When the reaction Si-H* + Mo(cht)(CO)3 → Si-Mo(CO)3(cht·H)* (Mo(cht)(CO)3 = tricarbonyl(cycloheptatriene)molybdenum) on Si(100)-(2×1), with one H on each dimer atom (1.18 nm² cell) is calculated with r2SCAN+rVV10 (remark: this method missed its lab check on barriers), the activation barrier relative to the adsorbed state is 1.09 eV and the TS energy relative to separated reactants is 0.54 eV. We ran r2SCAN+rVV10 on the etch step (*O)3Si(OH) + H2O(g) + H2O(g) → (*O)2Si(OH)2 + *OH + H2O(g) (H2O breaking the Si-O back bond, with a second H2O as the proton's relay) on a-SiO₂ with 4.1 OH/nm² (Si site, starting Si-O bonds (Å): 1.59, 1.61, 1.64, 1.65, cell 1.45 nm²) (remark: this method missed its lab check on barriers; a higher saddle may lie on the way; one patch of a glass that a learned potential made; one site of one small amorphous model; the surface is metastable, as it has a lower form) and found that its Ea from the adsorbed state is 1.30 eV, its TS energy relative to separated reactants is -0.07 eV and its reverse activation energy from the adsorbed products is 1.65 eV. When the reaction N-H* + Ru(chd)(CO)3 → N-Ru(CO)3(chd·H)* (Ru(chd)(CO)3 = tricarbonyl(1,3-cyclohexadiene)ruthenium) on a-Si₃N₄ slab terminated by NH₂ (4.3 nm⁻²) and NH (4.3 nm⁻²) (1.16 nm² periodic slab model) is calculated with HSE06-D3(BJ)//r2SCAN+rVV10 (remark: r2SCAN+rVV10 missed its lab check on barriers; a lower path may exist; its edge-sharing tetrahedra may be unusually reactive; one patch of a glass that a learned potential made; the slab has a lower form), the activation barrier relative to the adsorbed state is 2.39 eV and the TS energy relative to separated reactants is 1.49 eV. When the reaction GeH2(g) + H* → GeH3* (insertion in a surface bond) at a surface Ge atom next to Ge on Si(001)-(2×1):H (2.36 nm² simulation cell) is calculated with ωB97M-V//r2SCAN+rVV10 with a CCSD(T) cluster correction (remark: not checked against measurements), the Ea from the adsorbed state is 0.26 eV, the transition state energy with respect to the isolated reactants is -0.64 eV, the reverse reaction barrier measured from an intermediate is 1.60 eV and the overall barrier height, largest energy difference between any state and a later, higher one is 0.26 eV.